First-principles data

MgHf2 in I4/mmm | r²SCAN | incompressibility: 72 GPa
Rh7Ru in Fm-3m | r²SCAN | incompressibility: 290 GPa
AlNi2Ca in P6_3/mmc | r²SCAN | incompressibility: 69 GPa
AlFe2Sc6 in Immm | r²SCAN | incompressibility: 70 GPa